HfTiO4 in P21212 by HSE -> calculated E_g 4.3 eV [measured: HfTiO4 (orthorhombic, Pbcn): optical gap 3.42 eV (film, annealed, indirect allowed transition, XPS Hf:Ti 0.38:0.62, optical absorption)]
NaSb3O4I2 in Amm2 by r²SCAN -> net spin moment 0.0 μB/atom
O8 Si2 V3 in P21/c, no. 14 by r²SCAN -> ρ 3.95 g cm⁻³, E_compound − E_competing phases 46 meV atom⁻¹, atomization energy per atom 6.27 eV per atom
KV4O8 in I4/m by PBEsol+DMFT at 600 K, paramagnetic -> DMFT mass enhancement 3.70, DMFT Sommerfeld coefficient C_el/T per formula unit 135.8 mJ/(mol K²), DMFT local moment μ_loc (instantaneous) 1.683 μB, DMFT local moment m_loc on long timescales 1.10 μB, DMFT spectral gap in the paramagnetic state 0.0 eV
Te3 Y2 (010) surface in Fddd, no. 70 by r²SCAN -> ionization potential (IP) 5.2 eV
Sr2MgTeO6 in C2/m by r2SCAN+rVV10 -> E_f -2.6 eV per atom
Ni4Cd in I4/m by r²SCAN -> net spin moment 0.5 μB/atom
Fe1 Ir1 O8 Sr4 in Cmmm, no. 65 by r²SCAN -> compression modulus 129 GPa
Co1 Y3 in Pnma, no. 62, no spin by r²SCAN -> ρ 5.20 g cm⁻³, atomization energy per atom 4.30 eV per atom, electronic density of states at the Fermi level N(E_F) 1.067 per eV per atom
Be2 Cu1 Ga1 Se4 in I-42m, no. 121 by r²SCAN -> ρ 5.00 g cm⁻³, E_compound − E_competing phases 26 meV atom⁻¹, atomization energy per atom 3.79 eV per atom
Li9 Ni4 Sn11 in Cmmm, no. 65 by r²SCAN -> atomic volume 18 Å³ per atom
Al1 Cs2 F6 Li1 in P-3m1, no. 164 by AFQMC on the volume (with the RPA's size correction and r2SCAN's curve) -> AFQMC bulk modulus 29 GPa, AFQMC equilibrium volume 16.24 Å³ per atom
tetragonal Ruddlesden–Popper Ca3Mn2O7 by r2SCAN+DMFT at 600 K -> proportion of states on the magnetic ions at the poorer edge of the DMFT band gap, defined as 0 if the gap is absent or set by a broad band 63 %
N1 Ti1 Zr2 in Immm, no. 71 by r²SCAN -> electrical resistivity due to phonon scattering at 300 K in the direction of highest conductivity, calculated with r²SCAN 21.87 μΩ cm, r2SCAN electrical resistivity anisotropy ratio (max/min) 2.52, phonon-limited resistivity at 77 K from the Ziman formula (r2SCAN) 4.41 μΩ cm, temperature coefficient of the phonon-limited resistivity at 300 K in r2SCAN 0.387 % per K, Drude momentum relaxation time at T = 300 K calculated with r²SCAN 11.2 fs, r2SCAN plasma frequency 3.52 eV
Fe3 Mg2 Mn1 in R-3m, no. 166 by r²SCAN -> maximum local magnetic moment 3.25 μB, magnetisation μ_0M 0.00 T, absolute value of the spin polarization at E_F 0.00 %, magnetic energy difference ΔE = E_other − E_FM (lowest-energy other order) -16 meV per magnetic atom
Ba3 O7 Zr2 in I4/mmm, no. 139 by r²SCAN -> atomic volume 16 Å³ per atom